DFT results

* KFeSiO4 (P63, No. 173): r²SCAN+U net spin moment 0.00 Bohr magnetons per atom
* CoSbO4 (I41md, No. 109): HSE06 V/N 10.1 Å³ per atom